Relaxed structures from a DFT study of the reaction NH2* → NH* + H* (decomposition of an adsorbed fragment; the group's H moves to a surface Si atom that is two bonds from its site, and its N atom bonds to a surface Si atom that is bonded to its site) at the two atoms of one dimer (Si-NH2 and Si-H) on otherwise clean Si(001)-2×1

They can include metastable forms and reference structures, such as a clean host or a free molecule. Learned potentials proposed many of the starting structures, and made any amorphous part.

A slab (H35NSi112), relaxed in r2SCAN+rVV10 with the first 64 atoms held:
148
Lattice="15.3748 0 0 0 15.3748 0 0 0 25" pbc="T T F"
H 1.922 0.789 6
H 5.766 0.789 6
H 9.609 0.789 6
H 13.453 0.789 6
H 1.922 3.055 6
H 5.766 3.055 6
H 9.609 3.055 6
H 13.453 3.055 6
H 1.922 4.633 6
H 5.766 4.633 6
H 9.609 4.633 6
H 13.453 4.633 6
H 1.922 6.899 6
H 5.766 6.899 6
H 9.609 6.899 6
H 13.453 6.899 6
H 1.922 8.476 6
H 5.766 8.476 6
H 9.609 8.476 6
H 13.453 8.476 6
H 1.922 10.742 6
H 5.766 10.742 6
H 9.609 10.742 6
H 13.453 10.742 6
H 1.922 12.32 6
H 5.766 12.32 6
H 9.609 12.32 6
H 13.453 12.32 6
H 1.922 14.586 6
H 5.766 14.586 6
H 9.609 14.586 6
H 13.453 14.586 6
Si 1.922 1.922 6.968
Si 5.766 1.922 6.968
Si 9.609 1.922 6.968
Si 13.453 1.922 6.968
Si 1.922 5.766 6.968
Si 5.766 5.766 6.968
Si 9.609 5.766 6.968
Si 13.453 5.766 6.968
Si 1.922 9.609 6.968
Si 5.766 9.609 6.968
Si 9.609 9.609 6.968
Si 13.453 9.609 6.968
Si 1.922 13.453 6.968
Si 5.766 13.453 6.968
Si 9.609 13.453 6.968
Si 13.453 13.453 6.968
Si 0 1.922 8.327
Si 3.844 1.922 8.327
Si 7.687 1.922 8.327
Si 11.531 1.922 8.327
Si 0 5.766 8.327
Si 3.844 5.766 8.327
Si 7.687 5.766 8.327
Si 11.531 5.766 8.327
Si 0 9.609 8.327
Si 3.844 9.609 8.327
Si 7.687 9.609 8.327
Si 11.531 9.609 8.327
Si 0 13.453 8.327
Si 3.844 13.453 8.327
Si 7.687 13.453 8.327
Si 11.531 13.453 8.327
Si 7.675 -0.001 9.687
Si 11.591 0.001 9.686
Si 15.355 0 9.686
Si 3.859 3.842 9.681
Si 7.644 3.848 9.691
Si 11.546 3.846 9.688
Si 15.316 3.841 9.676
Si 3.9 7.689 9.676
Si 7.663 7.686 9.682
Si 11.577 7.685 9.689
Si 15.355 7.688 9.681
Si 3.863 11.534 9.682
Si 7.64 11.528 9.693
Si 11.541 11.53 9.69
Si 15.319 11.535 9.674
Si 3.905 15.373 9.679
Si 1.952 0 10.938
Si 1.892 3.841 10.938
Si 1.948 7.689 10.937
Si 1.894 11.533 10.937
Si 9.638 0 10.955
Si 9.593 3.864 10.976
Si 9.617 7.672 10.957
Si 9.588 11.502 10.98
Si 13.479 0.004 11.144
Si 5.74 3.84 11.126
Si 13.435 3.833 11.128
Si 5.78 7.695 11.129
Si 13.475 7.688 11.13
Si 5.739 11.538 11.134
Si 13.435 11.548 11.121
Si 5.791 15.367 11.133
Si 1.92 1.92 12.266
Si 9.646 1.929 12.274
Si 1.919 5.765 12.261
Si 9.608 5.783 12.322
Si 1.923 9.611 12.263
Si 9.579 9.564 12.307
Si 9.614 13.445 12.284
Si 1.924 13.454 12.265
Si 5.748 1.916 12.528
Si 5.74 5.762 12.517
Si 13.466 5.757 12.521
Si 5.758 9.621 12.532
Si 13.476 9.629 12.51
Si 13.446 1.922 12.555
Si 5.768 13.454 12.554
Si 13.455 13.456 12.551
Si 3.734 1.812 13.801
Si 11.416 1.865 13.807
Si 0.103 2.029 13.799
Si 7.78 1.956 13.762
Si 0.105 5.656 13.792
Si 7.742 5.762 13.781
Si 11.455 5.76 13.779
Si 3.732 5.876 13.793
Si 3.738 9.506 13.792
Si 11.463 9.579 13.759
Si 0.108 9.724 13.794
Si 7.762 9.677 13.805
Si 0.109 13.348 13.8
Si 7.795 13.349 13.818
Si 3.738 13.562 13.802
Si 11.435 13.575 13.821
Si 0.992 0.003 14.535
Si 2.854 3.846 14.53
Si 0.986 7.689 14.524
Si 2.853 11.532 14.532
Si 10.517 11.566 14.536
Si 8.725 15.354 14.546
Si 8.457 3.853 14.945
Si 10.853 3.827 14.987
Si 8.01 7.707 15.05
Si 11.161 7.672 15.128
Si 8.306 11.512 15.228
Si 3.216 0 15.263
Si 10.941 0.028 15.253
Si 0.631 3.845 15.254
Si 3.212 7.692 15.251
Si 0.629 11.534 15.259
N 9.574 7.675 15.839
H 12.151 7.7 16.243
H 11.353 3.843 16.392
H 9.559 7.934 16.819
